[PBEsol] tetragonal Cu2NiGeS4 in #82: formation energy from the elements = -0.37 eV/atom
[PBEsol] monoclinic Ag2TlInI4 in #10 (remark: doubtful): conduction-band effective mass = 0.27 m₀
[PBEsol] Mg2SnSe4 in I-42m: elastic-constant Debye temperature T_D = 178.0 K
[r2SCAN] α-Sn in Fd-3m, +0.5% biaxial strain in the (110) plane: density of states within about 0.2 eV of the Fermi energy = 0.033 states/eV per atom, strain-induced change in total energy = 0.506 meV/atom, average in-plane normal stress (+ tensile, − compressive) = 0.436 GPa
[r2SCAN] triclinic Sr2Al2Si2P3N3 in #1: volume per atom = 16.9 A^3/atom
[HSE06] Ni3Sn-type Ti3In: volume per atom = 17.8 A^3/atom
[HSE06] CoPtNi2 in P4/mmm (remark: doubtful: it relaxed to a cell whose proportions differ from the given one's by over 8%): calculated band gap = 0.00 eV
[MACE-MPA-0 (machine-learned potential)] NaCa2TaO5 in Immm: volume per atom = 14.5 A^3/atom
[HISS] trigonal Ta2ZrWC2 in #156, on the lattice of Ta2NbWC2: calculated band gap = 0.00 eV
[HSE06] Mg2ScAg in P4/mmm: density of states within about 0.4 eV of the Fermi energy = 0.501 states/eV per atom
[MACE-MPA-0 (machine-learned potential)] triclinic Al6N2P2SbAs in #1: volume per atom = 18.1 A^3/atom
[r2SCAN] tetragonal Rh3Pt3Au2Zn4 in #139, -2.4% uniaxial strain along [001], other dimensions held (remark: without LO-TO splitting): top zone-centre optical mode = 253 1/cm
[LDA] tetragonal Y3Ir2Zn in #123, on the lattice of Y3Ir2Au (remark: doubtful): density of states within about 0.2 eV of the Fermi energy = 0.517 states/eV per atom
[rVV10] orthorhombic CuC2P3 in #63: density = 2.962 g/cc, average nearest-neighbour interatomic distance = 1.777 Å, lattice parameter along the a axis = 3.741 Å, length of lattice vector b = 6.356 Å, lattice parameter c = 17.02 Å, first-shell ⟨d⟩ at the P site = 1.665 Å
[PBEsol] LaTiNi2Ge2 in P-3m1: resistivity ρ at 300 K = 40.4 μΩ cm
[optB86b-vdW+U] chalcopyrite copper aluminum ditelluride, -2.4% biaxial strain in the (001) plane, other dimensions held: calculated smallest valence-to-conduction band gap at the same k-point = 1.688 eV; vs expt.: unstrained CuAlTe2 (chalcopyrite, I-42d): band gap = 2.06 eV (300 K)
[PBEsol] InAl2CNO in R-3m: elastic stiffness c44 = 88.07 GPa, Poisson's ratio (Voigt–Reuss–Hill average) = 0.271, polycrystalline P-wave velocity = 7.659 km/s, transverse elastic wave velocity in the polycrystal = 4.292 km/s, elastic-constant Debye temperature T_D = 628.5 K
[LDA] Mo3C in Immm: density of states within about 0.2 eV of the Fermi energy = 0.731 states/eV per atom, mean Fermi speed = 4.323 10⁵ m/s
[r2SCAN+D3(BJ)] hexagonal WSnS2Se2 in #187: formation energy from the elements = -0.36 eV/atom
[MACE-MPA-0 (machine-learned potential)] tetragonal GaAlP2 in #115, +2.25% shear strain between [100] and [001]: strain-induced change in total energy = 1.865 meV/atom, shear stress component = 1.274 GPa
[PBEsol+U] cubic Cu3N (copper nitride) in #221, +0.8% biaxial strain in the (110) plane: strain-induced change in total energy = 0.858 meV/atom, average in-plane normal stress (+ tensile, − compressive) = 1.236 GPa
[PBEsol] hexagonal Hf4C2AsSe in #187: formation energy from the elements = -1.15 eV/atom
[optB86b-vdW] tetragonal HfAuCu in #129: volume per atom = 16.7 A^3/atom
[r2SCAN] tetragonal InMg in #123: density of states within about 0.2 eV of the Fermi energy = 0.369 states/eV per atom, Drude ħω_p (rms average over x, y and z) = 9.660 eV, ω_p (basal plane) = 9.851 eV, c-axis Drude plasma frequency = 9.268 eV, product of resistivity and electron mean free path, averaged over directions = 7.954 10⁻¹⁶ Ω m², product of resistivity and electron mean free path in the ab plane = 7.726 10⁻¹⁶ Ω m²